DFT results

Calculations on a full inhibitor layer of HCOOH (bound by HCOOH → CHO2* + ½ H2) on bare TiN(100) surface (1.78 nm² cell, 5.6 molecules per nm²) with RPBE//r2SCAN+rVV10 (remark: r2SCAN+rVV10 missed its lab check on layers' densities and losses; its electronic state is in doubt) yield a mean reaction energy per molecule of -1.39 eV and an adsorption reaction energy of the weakest-bound molecule in the layer (negative = exothermic) of -1.04 eV.
With r2SCAN+rVV10, we obtain for a full inhibitor layer of aniline (bound by aniline → C6H6N* + ½ H2) on bare Cu(111) (1.48 nm² cell, 5.4 molecules per nm²) (remark: this method missed its lab check on layers' densities and losses; the full layer is unfavourable at 200 °C and 100 Pa) a mean reaction energy per molecule of -0.32 eV and an adsorption reaction energy of the weakest-bound molecule in the layer (negative = exothermic) of -0.03 eV.
Calculations on a full inhibitor layer of pyrrole (bound by pyrrole + OH* → C4H4N* + H2O) on amorphous SiO2 with 4.1 OH per nm² (1.45 nm² cell, 2.8 molecules per nm²) with r2SCAN+rVV10 (remark: this method missed its lab check on layers' densities and losses; one patch of a glass that a learned potential made; the full layer is unfavourable at 200 °C and 100 Pa; the slab has a lower form; this layer may not form) yield a mean reaction energy per molecule of 0.54 eV and an adsorption reaction energy of the weakest-bound molecule in the layer (negative = exothermic) of 0.78 eV.
With RPBE//r2SCAN+rVV10, we obtain for a full inhibitor layer of phenol (bound by phenol → C6H5O* + ½ H2) on clean Ru(0001) (1.57 nm² cell, 2.5 molecules per nm²) (remark: r2SCAN+rVV10 missed its lab check on layers' densities and losses) a mean reaction energy per molecule of -0.34 eV and an adsorption reaction energy of the weakest-bound molecule in the layer (negative = exothermic) of 0.41 eV.
With optB88-vdW//r2SCAN+rVV10, we obtain for a full inhibitor layer of butanoic acid (bound by nPrCOOH + NH2* → C4H7O2* + NH3) on a-Si3N4 with an areal density of 4.3 per nm² for NH2 and 4.3 per nm² for NH (1.16 nm² cell, 4.3 molecules per nm²) (remark: r2SCAN+rVV10 missed its lab check on layers' densities and losses; one patch of a glass that a learned potential made; the slab has a lower form) a mean reaction energy per molecule of -0.78 eV and an adsorption reaction energy of the weakest-bound molecule in the layer (negative = exothermic) of -0.76 eV.
With ωB97M-V//r2SCAN+rVV10, we obtain for a full inhibitor layer of 1,2-ethanedithiol (bound by ethanedithiol + OH* → C2H5S2* + H2O) on amorphous HfO2 with 6.7 OH/nm² (1.19 nm² cell, 3.3 molecules per nm²) (remark: r2SCAN+rVV10 missed its lab check on layers' densities and losses; one patch of a glass that a learned potential made; the full layer is unfavourable at 200 °C and 100 Pa) a mean reaction energy per molecule of -0.17 eV and an adsorption reaction energy of the weakest-bound molecule in the layer (negative = exothermic) of 0.21 eV.
Calculations on a full inhibitor layer of isopropanol (bound by iPrOH + OH* → C3H7O* + H2O) on amorphous Al2O3 with 7.2 OH/nm² (1.11 nm² cell, 3.6 molecules per nm²) with HSE06-D3(BJ)//r2SCAN+rVV10 (remark: r2SCAN+rVV10 missed its lab check on layers' densities and losses; one patch of a glass that a learned potential made; the slab has a lower form) yield a mean reaction energy per molecule of -0.26 eV and an adsorption reaction energy of the weakest-bound molecule in the layer (negative = exothermic) of -0.17 eV.
With rev-vdW-DF2//r2SCAN+rVV10, we obtain for a full inhibitor layer of butanethiol (bound by BuSH → C4H9* + S* + ½ H2) on clean W(110) (1.48 nm² cell, 2.7 molecules per nm²) (remark: r2SCAN+rVV10 missed its lab check on layers' densities and losses; the first product reacted further; this form may be reached only by further steps) a mean reaction energy per molecule of -4.00 eV and an adsorption reaction energy of the weakest-bound molecule in the layer (negative = exothermic) of -3.72 eV.
Calculations on a full inhibitor layer of ethanol (bound by EtOH + OH* → C2H5O* + H2O) on hydroxylated monoclinic ZrO2(-111), with 4.5 bridging OH per nm² (1.33 nm² cell, 4.5 molecules per nm²) with HSE06-D3(BJ)//r2SCAN+rVV10 (remark: r2SCAN+rVV10 missed its lab check on layers' densities and losses) yield a mean reaction energy per molecule of -0.25 eV and an adsorption reaction energy of the weakest-bound molecule in the layer (negative = exothermic) of -0.20 eV.